DFT results

bare molybdenum(110) versus amorphous SiO$_{2}$, OH coverage 4.1 nm⁻², initial uptake of MoO2Cl2 after the inhibitor 2,2,6,6-tetramethyl-3,5-heptanedione (enol) (100 Pa; a full layer wherever it stays), under 10 Pa of precursor by transition-state theory on r²SCAN+rVV10 (no better than guessing on published processes) (remark: this method missed its lab check on sticking probabilities; first steps on ideal surfaces, not a film's selectivity; one patch of a glass that a learned potential made; the slab has a lower form; this approach missed its lab check on selectivity; uptake on Mo(110) may be too high; uptake on SiO2 may be too low) -> base-10 logarithm of the uptake rate on Mo(110) relative to SiO$_{2}$ at 250 °C 6.2, base-10 logarithm of the uptake rate on Mo(110) relative to SiO$_{2}$ at 400 °C 5.8, base-10 logarithm of the uptake rate on Mo(110) relative to SiO$_{2}$ at 550 °C 5.5